Computed values

TiIr2RhAl4(11-20) slab (R-3m), 8.5 Å film / r2SCAN (remark: not the ground state) / surface energy γ 1.70 J m⁻²
ScZrIn(100) slab (I4mm), 4.9 Å film / HSE06 (remark: doubtful: it includes the strain energy of another functional's geometry) / surface energy γ 1.61 J m⁻²
LaScPt2Zn(100) slab (I-4m2), 8.1 Å film / PET-OMAD-S (machine-learned potential) / surface energy γ 1.14 J m⁻²
MgRh2(10-10) slab (P63/mmc), 4.4 Å film / PET-OMAD-S (machine-learned potential) / surface energy γ 1.68 J m⁻²
Tl2HgSe2(010) slab (Pbam), 5.7 Å film / rev-vdW-DF2 (remark: doubtful: it includes the strain energy of another functional's geometry) / surface energy γ 0.37 J m⁻²
CrIrGa2 (Fm-3m), (110) surface, 8.5 Å film / r2SCAN (remark: doubtful: it includes the strain energy of another functional's geometry) / surface energy γ 1.11 J m⁻²
CaZrP2(11-20) slab (R3m), 9.4 Å film / PBEsol / surface energy γ 1.26 J m⁻²
SnPtO4 (I41md), (110) surface, 6.9 Å film / PBEsol / surface energy γ 1.59 J m⁻²
AgZnGa (P3m1), (11-20) surface, 4.4 Å film / r²SCAN+D3(BJ)-ATM / surface energy γ 0.97 J m⁻²
Co4Pt5Cu(110) slab (P4/mmm), 7.6 Å film / EAM (force field) / surface energy γ 2.54 J m⁻²
CaPdAuAg(100) slab (I-4m2), 8.3 Å film / PET-OMat-S (machine-learned potential) / surface energy γ 0.75 J m⁻²
IrNiCu4(101) slab (P4/mmm), 10.1 Å film / PBEsol / surface energy γ 2.15 J m⁻²
CsKZnSn(010) slab (Ama2), 12.3 Å film / HSE03+SOC (remark: doubtful: it includes the strain energy of another functional's geometry) / surface energy γ 0.36 J m⁻²
CsInBr2(001) slab (C2/c), 16.7 Å film / r2SCAN (remark: doubtful: it includes the strain energy of another functional's geometry) / surface energy γ 0.07 J m⁻²
Fe2CoPt3 (P2/m), (001) surface, 13.0 Å film / HISS (remark: doubtful: it includes the strain energy of another functional's geometry) / surface energy γ 1.56 J m⁻²
LaRh2Zn5(010) slab (Immm), 3.7 Å film / HSE06 (remark: doubtful: it includes the strain energy of another functional's geometry) / surface energy γ 1.00 J m⁻²